Crystal	System	Method	Cr–I bond length [Å]	Shortest Cr–O(aqua) bond length [Å]	Cr–H2O bond length (max) [Å]
dication [CrI(H₂O)₅]²⁺ in water	octahedral, quartet	B3LYP-D4/C-PCM with no outer waters	2.688	2.005	2.048